DFT results

According to r²SCAN+rVV10, Bi(SO3)F [P21/m] has a formation energy of -1.58 eV/atom.

At the TDDFT on the F centre (PBE0, in an embedded cluster) level, NaLi3F4 [Pm-3m, #221] shows a mean energy of the F centre's absorption band by TDDFT of 4.65 eV, a photon energy of the lowest part of the F centre's band by TDDFT of 4.65 eV and a splitting of the F centre's band by TDDFT of 0.00 eV.